formula, case, theory, remark, result
HfS2 in space group P-3m1 doped to 6.2×10²⁰ cm⁻³ with As on the S sublattice (2.08% of sites), "bulk layered crystal, periodic array of neutral dopants, at the undoped r2SCAN+rVV10 lattice, no spin-orbit coupling", TASK on r2SCAN+rVV10 geometries, not checked against measurements; the valence band edge is ill-defined, computed mean energy of the majority-spin in-gap impurity band above the valence band maximum 0.07 eV; computed lower edge of the majority-spin in-gap impurity band relative to the VBM -0.03 eV; computed upper limit of the majority-spin band of impurity gap states above the valence-band maximum (VBM) 0.18 eV; electron occupancy of the in-gap impurity band in the majority-spin channel 100 %; weight of the majority-spin in-gap impurity states on the As site 21 %; combined contribution of the sites adjacent to the As dopant to the spin-majority defect band in the gap 10 %
R3m InGaZnO4 with 11.1% of the In atoms replaced by Re (1.4×10²¹ cm⁻³), "crystal with Ga and Zn in separate layers, periodic array of neutral dopants, at the undoped r2SCAN lattice, no spin-orbit coupling", LAK on r2SCAN geometries, not checked against measurements, computed mean energy of the majority-spin in-gap impurity band above the valence band maximum 0.72 eV; computed lower edge of the majority-spin in-gap impurity band relative to the VBM 0.57 eV; computed upper limit of the majority-spin band of impurity gap states above the valence-band maximum (VBM) 0.81 eV; electron occupancy of the in-gap impurity band in the majority-spin channel 100 %; weight of the majority-spin in-gap impurity states on the Re site 64 %; combined contribution of the sites adjacent to the Re dopant to the spin-majority defect band in the gap 19 %